Computed values

trigonal ZrPt₄S₇Se₃ (space group No. 156) by rev-vdW-DF2 → DOS within ~0.4 eV of EF 0.149 states/eV per atom